According to DFT-PBEsol, perovskite RbTaO3 (stress-free, space group Amm2, pseudocubic axes a ≤ b ≤ c) (remark: the same calculation in r2SCAN+rVV10 missed its lab check; functionals disagree on whether it's polar; the cell is polar, so this may be a frozen ferroelectric's response; its symmetry isn't settled; one mode may be slightly unstable; the soft mode is very sensitive to the pseudopotentials) has a soft-mode frequency along a of 12 cm-1, a soft-mode frequency along b of 120 cm-1, a soft-mode frequency along c of 120 cm-1, a soft-mode share of the ionic permittivity along a of 1, a soft-mode share of the ionic permittivity along b of 0.44 and a soft-mode share of the ionic permittivity along c of 0.31.